Within RPBE, Pd (Fm-3m, cubic) (under [100] uniaxial tensile stress) (remark: not checked against measurements; in r2SCAN an instability sets in before the peak) is found to have an engineering tensile strain at the peak stress of 35 %.